Calculated properties

1. Al2SiCN2 (#160): an optimally tuned hybrid theoretical band gap Eg 3.2 eV
2. PbAu2O4 (#88): hybrid DFT (HSE06) theoretical band gap Eg 1.7 eV
3. AgI8Br (#5): hybrid DFT (HSE06) theoretical band gap Eg 1.6 eV
4. TiO(SO4) (Pnma): hybrid DFT (HSE06) theoretical band gap Eg 3.8 eV